Calculated properties

[DFT (r2SCAN)] Y6SnSe3S2 (C2/m, #12): ωp = 3.00 eV, root-mean-square Fermi velocity = 4.96 ×10⁵ m/s, resistivity–mean free path product (ρλ) = 29.2 ×10⁻¹⁶ Ω m², smallest intraband plasma frequency = 2.50 eV, ωp,max = 3.73 eV, resistivity–mean free path product along the best axis = 19.6 ×10⁻¹⁶ Ω m²
[DFT (r2SCAN)] HfTi5C4 (C2/m, #12): mean Bader basin volume V_Bader of Hf = 10.6 Å^3, mean Bader basin volume V_Bader of Ti = 12.1 Å^3, mean Bader basin volume V_Bader of C = 13.9 Å^3